Calculated properties

Compound & Space group & Case & Method & avg. 1NN radial relaxation around the defect (+ outward, − inward) [Å] & Maximum host-atom displacement [Å] \\
\hline
ordered CdSnAs$_{0.5}$Sb$_{1.5}$ & #5 & neutral antisite arsenic on the tin sublattice (As$_\text{Sn}$), 32-atom supercell & r²SCAN & -0.080 & 0.103 \\